[r2SCAN+rVV10 with HSE06 band edges] Pm-3m PbTiO3(100) on F-43m AlAs(100): valence-band edge of PbTiO3 above that of AlAs = -2.09 eV, conduction-band edge of PbTiO3 above that of AlAs = -1.36 eV
[r2SCAN+rVV10 with HSE06 band edges] C2/c Y2MoO6(100) on Pnma Cs2S(100): valence-band edge of Y2MoO6 above that of Cs2S = -1.79 eV, conduction-band edge of Y2MoO6 above that of Cs2S = -1.67 eV
[r2SCAN+rVV10] MAX-phase Ti2AlN(0001) on fcc Cu(100), lattice match 4: separation work = 4.56 J m-2, shortest interfacial contact distance = 2.52 Å, CPD = 0.290 eV
[r2SCAN+rVV10] hexagonal Cr2AlC(0001) on hexagonal CaAgP(10-10) (remark: this method failed a lab check: work of separation): separation work = 3.22 J m-2
[r2SCAN+rVV10] Fm-3m Au(110) on R-3m KLaTe2(0001), fit 3 (remark: this method failed a lab check: work of separation): separation work = 0.359 J m-2
[r2SCAN+rVV10] Fm-3m Pd(111) on Pnna SnWO4(010): shortest interfacial contact distance = 2.60 Å, potential step due to the interface dipole = 0.847 eV
[r2SCAN+rVV10] F-43m GaAs(100) on I4mm Pb2ZrTiO6(110) [perovskite (100)]: separation work = 1.22 J m-2, shortest interfacial contact distance = 1.88 Å, potential step due to the interface dipole = 1.07 eV
[r2SCAN+rVV10] cubic Fe3O4(100) on cubic TiN(100): separation work = 3.16 J m-2, shortest interfacial contact distance = 1.89 Å, CPD = 2.08 eV
[r2SCAN+rVV10] Im-3m Na(100) on Pm-3m ThTe(110): separation work = 0.636 J m-2, shortest interfacial contact distance = 3.14 Å, CPD = 0.106 eV
[HSE06 + spin-orbit coupling] In0.1875Al0.75Ga0.0625As–Al0.25Ga0.75As0.8125Sb0.1875 heterointerface, pseudomorphic on GaAs(001): conduction-band edge of Al0.25Ga0.75As0.8125Sb0.1875 above that of In0.1875Al0.75Ga0.0625As = 0.0488 eV, valence-band edge of In0.1875Al0.75Ga0.0625As above that of Al0.25Ga0.75As0.8125Sb0.1875 = -0.521 eV, calculated band gap of In0.1875Al0.75Ga0.0625As = 1.84 eV, calculated band gap of Al0.25Ga0.75As0.8125Sb0.1875 = 1.37 eV
[r2SCAN+rVV10] monoclinic Ta2Se3(10-1) on monoclinic Zn2V2O7(110): shortest interfacial contact distance = 2.17 Å, potential step due to the interface dipole = -0.516 eV
[r2SCAN+rVV10 with HSE06 band edges] P63mc AlN(11-20) on R-3 ZnSnF6(01-12): valence-band edge of AlN above that of ZnSnF6 = 2.16 eV, conduction-band edge of AlN above that of ZnSnF6 = 1.47 eV